DFT results

Ba₆ZnRu₂O₁₂ (barium zinc ruthenium oxide) [No. 12] was studied in DFT (r2SCAN), where its mean Bader charge (Ba) equals 1.55 e, its mean Bader charge (Zn) equals 1.33 e, its mean Bader charge (Ru) equals 2.04 e and its mean Bader charge (O) equals -1.23 e.
Within hybrid DFT (HSE06), La₂CoHfO₆ (lanthanum cobalt hafnium oxide) [No. 14] is found to have a calculated least direct gap of 4.59 eV and a calculated band gap with spin-orbit coupling of 4.48 eV.
Cs₃Rb₂CuSb₂ (cesium rubidium copper antimonide) [No. 166] was studied in r2SCAN+rVV10, where its electrons per atom (filled shells, Sb 5s) equals 1.8, its band centre from the valence band top (filled shells, Sb 5s) equals -7.93 eV, its electrons per atom (filled shells, Sb 5p) equals 4.7 and its band centre from the valence band top (filled shells, Sb 5p) equals -1.01 eV.
Ag₂PdCl₂F₂ [No. 64] was studied in r2SCAN+SOC, where its valence spin splitting equals 0.00 meV, its valence spin splitting coefficient α equals 0.00 eV Å, its conduction spin splitting equals 0.00 meV and its conduction spin splitting coefficient α equals 0.00 eV Å.
Sc5Se5S2 [C2/m] was studied in DFT (r2SCAN), where its mean Bader charge (Sc) equals 1.79 e, its mean Bader charge (Se) equals -1.27 e and its mean Bader charge (S) equals -1.30 e.
Within DFT (r2SCAN), Zr₃Ru₄Sn intermetallic [No. 166] is found to have a bulk over shear modulus of 1.95, a longitudinal sound speed of 5.89 km/s, a transverse sound speed of 3.25 km/s, a mean sound speed of 3.62 km/s, a Debye temperature of 419 K and a minimum lattice thermal conductivity of 1.0 W/(m K).
Within r2SCAN+rVV10, Ca₂La₃Bi₃ intermetallic [No. 193] is found to have a sizes of spin moments (with spin-orbit coupling, La) of 0.19 μB and a net spin moment (with spin-orbit coupling) of 1.78 μB per formula unit.
Within r2SCAN+rVV10, C₁₈H₁₅Br₂NO₂ [No. 7] is found to have an energy above hull of 240 meV/atom, a cohesive energy of 5.03 eV/atom and a density of 1.76 g/cm³.
Within DFT (r2SCAN), KY(BH₄)₄ [No. 63] is found to have an electrons per atom (filled shells, H 1s) of 0.9 and a band centre from the valence band top (filled shells, H 1s) of -1.96 eV.
Within DFT (r2SCAN), Sr₂Zn₃InAl₄ intermetallic [No. 115] is found to have an absorption of a small sphere in water (400 to 700 nm) of 12 μm²/μm³ and an absorption of a small sphere in water (700 to 1350 nm) of 6.7 μm²/μm³.
Ca₂GaSi₃ (calcium gallium silicide) [No. 44] was studied in DFT (r2SCAN), where its absorption of a small sphere in water (400 to 700 nm) equals 18 μm²/μm³ and its absorption of a small sphere in water (700 to 1350 nm) equals 7.1 μm²/μm³.
HgCdZnF₆ (mercury cadmium zinc fluoride) [No. 163] was studied in DFT (r2SCAN), where its mean electron mass equals 0.46 electron masses.